First-principles data

spin-polarized r2SCAN+rVV10 on geometries relaxed without spin predicts that a short-circuited asymmetric capacitor of tetragonal BaTiO$_3$ (001) (P4mm) on SrRuO$_3$(001) with SrO termination, topped by Pd(001) (film 17 cation planes thick, TiO$_2$-terminated, cubic perovskite SrRuO$_3$ and fcc Pd both strained to fit the film, abrupt interfaces and a single domain, polarized downward) (remark: the same calculation in HSE06 missed its lab check; sensitive to spin; a band edge is near the Fermi level in r2SCAN+rVV10, so carriers may spill into the film) has an electron barrier (interface that the polarization points away from) of 0.53 eV, an electron barrier (interface that the polarization points toward) of 0.07 eV, a hole barrier (interface that the polarization points away from) of 1.69 eV and a hole barrier (interface that the polarization points toward) of 2.15 eV. PBEsol with a finer k-mesh on r2SCAN+rVV10 geometries gives a wurtzite-phase Zn$_{0.67}$Mg$_{0.33}$O (0001) layer between two grounded N-terminated MoN (0001) contacts (8 cation layers thick, ordered alloy with zigzag minority-cation chains, NiAs-type MoN strained to match the film, abrupt interfaces, single domain) (remark: the same calculation in HSE06 missed its lab check; an electrode reconstructed; carriers spilled into the film in r2SCAN+rVV10, so barriers and fields reflect a pinned band edge, not the interface) an electron barrier (interface that the polarization points away from) of 1.73 eV, an electron barrier (interface that the polarization points toward) of 1.18 eV, a hole barrier (interface that the polarization points away from) of -0.09 eV and a hole barrier (interface that the polarization points toward) of 0.46 eV. PBEsol on r2SCAN+rVV10 geometries predicts that a PbZr$_{0.5}$Ti$_{0.5}$O$_3$(001) thin-film capacitor (polar tetragonal P4mm phase) with TiC(001) electrodes at zero bias (short circuit) (16 cation planes thick, ending in (Zr,Ti)O2 below and PbO above, ordered alloy, rock-salt TiC strained to fit the film, abrupt single-domain model, polarized toward the top interface) (remark: the same calculation in HSE06 missed its lab check; the electrode is strained by up to 7.7%; carriers spilled into the film in r2SCAN+rVV10, so barriers and fields reflect a pinned band edge, not the interface) has an electron barrier (interface that the polarization points away from) of 0.78 eV, an electron barrier (interface that the polarization points toward) of -0.20 eV, a hole barrier (interface that the polarization points away from) of 1.63 eV and a hole barrier (interface that the polarization points toward) of 2.61 eV. LDA on r2SCAN+rVV10 geometries gives a short-circuited NiAl(001)/Zn$_{0.67}$Mg$_{0.33}$O(0001)/NiAl(001) capacitor with a wurtzite film and Ni-terminated electrodes (8 cation layers thick, ordered alloy with zigzag minority-cation chains, CsCl-type NiAl strained to match the film, abrupt interfaces, single domain) (remark: the same calculation in HSE06 missed its lab check; a band edge is near the Fermi level in r2SCAN+rVV10, so carriers may spill into the film) an electron barrier (interface that the polarization points away from) of -0.20 eV, an electron barrier (interface that the polarization points toward) of 0.19 eV, a hole barrier (interface that the polarization points away from) of 1.86 eV and a hole barrier (interface that the polarization points toward) of 1.47 eV. TASK on r2SCAN+rVV10 geometries predicts that a shorted capacitor of polar (Pca21) ZrO2 (001) between Mo(110) electrodes (8 cation planes thick, bcc Mo strained to fit the film, abrupt single-domain model, polarization counted from cubic fluorite, with 1/2 O added for each outermost cation at its top interface, polarized away from the top interface) (remark: the same calculation in HSE06 missed its lab check) has an electron barrier (interface that the polarization points away from) of 1.55 eV, an electron barrier (interface that the polarization points toward) of 1.75 eV, a hole barrier (interface that the polarization points away from) of 3.56 eV and a hole barrier (interface that the polarization points toward) of 3.36 eV. PBEsol on r2SCAN+rVV10 geometries predicts that a shorted capacitor of polar (Pca21) Hf0.5Zr0.5O2 (001) between Ti-ended TiN(111) electrodes (8 cation planes thick, ordered alloy, rock-salt TiN strained to fit the film, single domain, polarization counted from cubic fluorite, with Ga in place of all the outermost cations and 1/2 O removed for each outermost cation at its top interface, polarized toward the top interface) (remark: the same calculation in HSE06 missed its lab check; an interface reacted) has an electron barrier (interface that the polarization points away from) of 0.83 eV, an electron barrier (interface that the polarization points toward) of 1.40 eV, a hole barrier (interface that the polarization points away from) of 3.22 eV and a hole barrier (interface that the polarization points toward) of 2.65 eV. r2SCAN+rVV10 gives a shorted capacitor of polar (Pca21) HfO2 (001) between N-ended HfN(111) electrodes (8 cation planes thick, rock-salt HfN strained to fit the film, abrupt single-domain model, polarization counted from cubic fluorite) (remark: the same calculation in HSE06 missed its lab check; the electrode is strained by up to 5.8%; an electrode reconstructed) an electron barrier (interface that the polarization points away from) of 2.31 eV, an electron barrier (interface that the polarization points toward) of 2.60 eV, a hole barrier (interface that the polarization points away from) of 2.72 eV and a hole barrier (interface that the polarization points toward) of 2.44 eV. TASK on r2SCAN+rVV10 geometries predicts that a short-circuited Pt(001)/BaTiO$_3$(001)/Pt(001) capacitor with a tetragonal P4mm film (17 cation planes thick, ending in BaO, fcc Pt strained to fit the film, abrupt single-domain model, with Ca in place of all the outermost cations at its top interface, polarized away from the top interface, reached by spontaneous reversal from the opposite polarity) (remark: the same calculation in HSE06 missed its lab check) has an electron barrier (interface that the polarization points away from) of 1.14 eV, an electron barrier (interface that the polarization points toward) of 1.39 eV, a hole barrier (interface that the polarization points away from) of 1.49 eV and a hole barrier (interface that the polarization points toward) of 1.24 eV. r2SCAN+rVV10 gives a short-circuited Rh(111)/Hf$_{0.5}$Zr$_{0.5}$O$_2$(111)/Rh(111) capacitor with the film in the ferroelectric Pca2_1 phase (6 cation planes thick, ordered alloy, fcc Rh strained to fit the film, abrupt single-domain model, polarization counted from cubic fluorite, with 1 O added for each outermost cation at its top interface, polarized toward the top interface) (remark: the same calculation in HSE06 missed its lab check) an electron barrier (interface that the polarization points away from) of 2.18 eV, an electron barrier (interface that the polarization points toward) of 2.96 eV, a hole barrier (interface that the polarization points away from) of 2.43 eV and a hole barrier (interface that the polarization points toward) of 1.64 eV. r2SCAN+rVV10 gives a polar Pca2_1 HfO$_2$(001) slab between the Zr faces of two ZrB$_2$(0001) electrodes shorted together (8 cation layers thick, AlB$_2$-type ZrB$_2$ strained to match the film, abrupt interfaces, single domain, polarization referenced to cubic fluorite) (remark: the same calculation in HSE06 missed its lab check) an electron barrier (interface that the polarization points away from) of 1.15 eV, an electron barrier (interface that the polarization points toward) of 0.51 eV, a hole barrier (interface that the polarization points away from) of 3.78 eV and a hole barrier (interface that the polarization points toward) of 4.42 eV. PBEsol on r2SCAN+rVV10 geometries predicts that a shorted metal-ferroelectric-metal structure of Pca2_1 ZrO$_2$(001) with Hf(0001) as top and bottom electrodes (8 cation layers, hexagonal close-packed Hf strained into lattice match with the film, sharp-interface monodomain model, P relative to Fm-3m fluorite) (remark: the same calculation in HSE06 missed its lab check) has an electron barrier (interface that the polarization points away from) of 0.58 eV, an electron barrier (interface that the polarization points toward) of 0.42 eV, a hole barrier (interface that the polarization points away from) of 3.25 eV and a hole barrier (interface that the polarization points toward) of 3.40 eV. TASK on r2SCAN+rVV10 geometries gives a shorted metal-ferroelectric-metal structure of Pca2_1 HfO$_2$(111) with Ru(0001) as top and bottom electrodes (6 cation planes thick, hcp Ru strained to fit the film, abrupt single-domain model, polarization counted from cubic fluorite, with 1/2 N added for each outermost cation at its top interface, polarized toward the top interface) (remark: the same calculation in HSE06 missed its lab check) an electron barrier (interface that the polarization points away from) of 2.67 eV, an electron barrier (interface that the polarization points toward) of 3.04 eV, a hole barrier (interface that the polarization points away from) of 3.19 eV and a hole barrier (interface that the polarization points toward) of 2.81 eV. HSE06 band edges on the r2SCAN+rVV10 line-up gives the SrVO$_3$(001)/Pca2_1-ZrO$_2$(001)/SrVO$_3$(001) heterostructure in short circuit with SrO electrode termination at both interfaces (8 metal-cation planes, cubic perovskite SrVO$_3$ coherently strained to the film, abrupt and single-domain, polarization relative to the cubic fluorite phase) (remark: this method missed its lab check; the electrode is strained by up to 6.3%; sensitive to spin) an electron barrier (interface that the polarization points away from) of 1.85 eV, an electron barrier (interface that the polarization points toward) of 2.42 eV, a hole barrier (interface that the polarization points away from) of 3.69 eV and a hole barrier (interface that the polarization points toward) of 3.12 eV. r2SCAN+rVV10 gives a shorted metal-ferroelectric-metal structure of Pca2_1 ZrO$_2$(001) with W(110) as top and bottom electrodes (8 cation planes thick, bcc W strained to fit the film, abrupt single-domain model, polarization counted from cubic fluorite, with 1 O added for each outermost cation at its top interface, polarized away from the top interface) (remark: the same calculation in HSE06 missed its lab check) an electron barrier (interface that the polarization points away from) of 1.93 eV, an electron barrier (interface that the polarization points toward) of 1.95 eV, a hole barrier (interface that the polarization points away from) of 2.49 eV and a hole barrier (interface that the polarization points toward) of 2.47 eV. r2SCAN+rVV10 predicts that a short-circuited NiSi$_2$(111)/Al$_{0.86}$B$_{0.14}$N(0001)/NiSi$_2$(111) capacitor with a wurtzite film and Si-terminated electrodes (8 cation monolayers, zigzag cation ordering, C1 (fluorite) NiSi$_2$ electrodes strained to the film's in-plane lattice, abrupt single-domain) (remark: the same calculation in HSE06 missed its lab check; the electrode is strained by up to 5.8%; an electrode reconstructed) has an electron barrier (interface that the polarization points away from) of 2.11 eV, an electron barrier (interface that the polarization points toward) of 2.82 eV, a hole barrier (interface that the polarization points away from) of 3.07 eV and a hole barrier (interface that the polarization points toward) of 2.37 eV. TASK on r2SCAN+rVV10 geometries gives a short-circuited TiN(111)/Al$_{0.86}$B$_{0.14}$N(0001)/TiN(111) capacitor with a wurtzite film and Ti-terminated electrodes (film thickness 8 cation layers, ordered zigzag chains of the minor cation, B1-TiN constrained to the film's in-plane lattice, one domain) (remark: the same calculation in HSE06 missed its lab check; an interface reacted) an electron barrier (interface that the polarization points away from) of 2.36 eV, an electron barrier (interface that the polarization points toward) of 2.96 eV, a hole barrier (interface that the polarization points away from) of 3.78 eV and a hole barrier (interface that the polarization points toward) of 3.18 eV. r2SCAN+rVV10 predicts that a polar Pca2_1 ZrO$_2$(001) slab between the Ti faces of two TiN(111) electrodes shorted together (8 cation planes thick, rock-salt TiN strained to fit the film, abrupt single-domain model, polarization counted from cubic fluorite, with 1 O removed for each outermost cation at its top interface, polarized away from the top interface) (remark: the same calculation in HSE06 missed its lab check; a band edge is near the Fermi level in r2SCAN+rVV10, so carriers may spill into the film; electrons in the film probably pin an interface's barrier) has an electron barrier (interface that the polarization points away from) of 1.13 eV, an electron barrier (interface that the polarization points toward) of 0.28 eV, a hole barrier (interface that the polarization points away from) of 3.31 eV and a hole barrier (interface that the polarization points toward) of 4.16 eV. PBEsol with a finer k-mesh on r2SCAN+rVV10 geometries predicts that a shorted capacitor of polar (Pca21) HfO2 (001) between N-ended TiN(111) electrodes (8 cation planes thick, rock-salt TiN strained to fit the film, abrupt single-domain model, polarization counted from cubic fluorite) (remark: the same calculation in HSE06 missed its lab check; an electrode reconstructed) has an electron barrier (interface that the polarization points away from) of 2.61 eV, an electron barrier (interface that the polarization points toward) of 4.40 eV, a hole barrier (interface that the polarization points away from) of 1.88 eV and a hole barrier (interface that the polarization points toward) of 0.10 eV. LDA on r2SCAN+rVV10 geometries predicts that a w-Al$_{0.67}$Sc$_{0.33}$N(0001) capacitor (W(110) electrodes, shorted, V = 0) (8 cation planes thick, ordered alloy with zigzag chains of the rarer cation, bcc W strained to fit the film, abrupt single-domain model, with 2/3 N added for each outermost cation at its top interface, polarized toward the top interface) (remark: the same calculation in HSE06 missed its lab check) has an electron barrier (interface that the polarization points away from) of 0.67 eV, an electron barrier (interface that the polarization points toward) of 1.65 eV, a hole barrier (interface that the polarization points away from) of 2.15 eV and a hole barrier (interface that the polarization points toward) of 1.17 eV.